Simulation summary

| Crystal | Symmetry | Method | Result |
|---|---|---|---|
| open-framework Si (Si24) | Cmcm, No. 63 | DFT-r2SCAN | hole Frohlich coupling 0.017; hole polaron binding 0.59 meV; hole polaron mass 0.30 m_e; mean longitudinal polar phonon 35 meV |
| In(TeO3)Br | P21/c | r2SCAN+rVV10 and r2SCAN | hole Frohlich coupling 5.55; mean longitudinal polar phonon 40 meV |
| SmSI | R3̄m, No. 166 | r2SCAN+rVV10 and r2SCAN | hole Frohlich coupling 2.04; hole polaron binding 51 meV; hole polaron mass 1.2 m_e; mean longitudinal polar phonon 24 meV |
| SrCaSb | I4/mmm | r2SCAN+rVV10 and r2SCAN | hole Frohlich coupling 1.09; hole polaron binding 20 meV; hole polaron mass 1.8 m_e; mean longitudinal polar phonon 18 meV |
| BaV₂F₁₂ | C2, No. 5 | r2SCAN+rVV10 and r2SCAN | hole Frohlich coupling 16.2; mean longitudinal polar phonon 42 meV |
| LiGaGe-type LiZnSb | - | DFT-r2SCAN | hole Frohlich coupling 0.367; hole polaron binding 11 meV; hole polaron mass 0.23 m_e; mean longitudinal polar phonon 29 meV |
| Ba₄Cu₂O₇ | P2₁/c, No. 14 | DFT-r2SCAN | hole Frohlich coupling 3.83; hole polaron binding 165 meV; hole polaron mass 12 m_e; mean longitudinal polar phonon 41 meV |
| ThB₄O₈ | C2/c, No. 15 | DFT-r2SCAN | hole Frohlich coupling 6.01; mean longitudinal polar phonon 72 meV |
| UB2O6 | C2/c | r2SCAN+rVV10 and r2SCAN | hole Frohlich coupling 5.65; mean longitudinal polar phonon 68 meV |
| PrLuO₃ perovskite | - | DFT-r2SCAN | hole Frohlich coupling 4.00; hole polaron binding 251 meV; mean longitudinal polar phonon 59 meV |
| BiAlSe₃ | Ama2, No. 40 | r2SCAN+rVV10 and r2SCAN | hole Frohlich coupling 1.65; hole polaron binding 37 meV; hole polaron mass 1.3 m_e; mean longitudinal polar phonon 22 meV |
| Ba₆N₂Te₃ | R3̄c, No. 167 | r2SCAN+rVV10 and r2SCAN | hole Frohlich coupling 2.42; hole polaron binding 72 meV; hole polaron mass 1.9 m_e; mean longitudinal polar phonon 29 meV |
| ZnSnP₂O₇ | P1̄, No. 2 | DFT-r2SCAN | hole Frohlich coupling 4.45; hole polaron binding 261 meV; hole polaron mass 5.4 m_e; mean longitudinal polar phonon 55 meV |
| arsenopyrite-type FeAsTe | - | DFT-r2SCAN | hole Frohlich coupling 0.297; hole polaron binding 12 meV; hole polaron mass 1.3 m_e; mean longitudinal polar phonon 39 meV |
| Nd3S2Br5 | Pnma | r2SCAN+rVV10 and r2SCAN | hole Frohlich coupling 4.87; hole polaron binding 118 meV; mean longitudinal polar phonon 22 meV |
| ordered ZnSiAs₀.₅P₁.₅ | C2, No. 5 | DFT-r2SCAN | hole Frohlich coupling 0.157; hole polaron binding 7.4 meV; mean longitudinal polar phonon 47 meV |
| BaSc₂(SeO₃)₄ | P1̄, No. 2 | DFT-r2SCAN | hole Frohlich coupling 6.28; mean longitudinal polar phonon 44 meV |
| C8H6CdClN3O3S | P21 | r2SCAN+rVV10 and r2SCAN | hole Frohlich coupling 5.04; hole polaron binding 172 meV; mean longitudinal polar phonon 31 meV |
| BeGeAsP | Cc, No. 9 | DFT-r2SCAN | hole Frohlich coupling 0.107; hole polaron binding 4.6 meV; mean longitudinal polar phonon 43 meV |
| UH₄C₈O₆ | P1̄, No. 2 | r2SCAN+rVV10 and r2SCAN | hole Frohlich coupling 2.61; hole polaron binding 167 meV; hole polaron mass 5.6 m_e; mean longitudinal polar phonon 61 meV |
| Zn₂Sc₂O₅ | R3m, No. 160 | DFT-r2SCAN | hole Frohlich coupling 3.31; hole polaron binding 246 meV; hole polaron mass 4.2 m_e; mean longitudinal polar phonon 71 meV |
| Ge3Si13 | P1 | DFT-r2SCAN | hole Frohlich coupling 0.001; hole polaron binding 0.020 meV; hole polaron mass 0.28 m_e; mean longitudinal polar phonon 19 meV |
| YZnAsO | P4/nmm | DFT-r2SCAN | hole Frohlich coupling 1.29; hole polaron binding 44 meV; hole polaron mass 0.60 m_e; mean longitudinal polar phonon 34 meV |
| La₃Bi₅O₁₂ | I4̄3m, No. 217 | DFT-r2SCAN | hole Frohlich coupling 8.41; mean longitudinal polar phonon 50 meV |
| BaSrSi | Pnma, No. 62 | DFT-r2SCAN | hole Frohlich coupling 1.23; hole polaron binding 29 meV; hole polaron mass 2.6 m_e; mean longitudinal polar phonon 23 meV |
| Ti₂Fe₃As₂ | R3m, No. 160 | DFT-r2SCAN | hole Frohlich coupling 0.295; hole polaron binding 14 meV; hole polaron mass 0.85 m_e; mean longitudinal polar phonon 46 meV |
| PbTi3O7 | P21/m | DFT-r2SCAN | hole Frohlich coupling 3.76; hole polaron binding 303 meV; hole polaron mass 8.1 m_e; mean longitudinal polar phonon 77 meV |
| NaMo6Cl13 | P-1 | r2SCAN+U+rVV10 and r2SCAN+U | hole Frohlich coupling 3.79; hole polaron binding 112 meV; mean longitudinal polar phonon 28 meV |
| Ga₂TiF₈ | C2/m, No. 12 | r2SCAN+U | hole Frohlich coupling 4.96; hole polaron binding 302 meV; mean longitudinal polar phonon 57 meV |
| Ba₃SnS₄ | Pmm2, No. 25 | r2SCAN+rVV10 and r2SCAN | hole Frohlich coupling 2.56; hole polaron binding 67 meV; hole polaron mass 1.2 m_e; mean longitudinal polar phonon 25 meV |
| La3SiO2N3 | Fmm2 | DFT-r2SCAN | hole Frohlich coupling 2.45; hole polaron binding 130 meV; hole polaron mass 1.7 m_e; mean longitudinal polar phonon 51 meV |
| Bi₂Te₂S | R3m, No. 160 | r2SCAN+rVV10 and r2SCAN | hole Frohlich coupling 0.679; hole polaron binding 12 meV; hole polaron mass 0.49 m_e; mean longitudinal polar phonon 18 meV |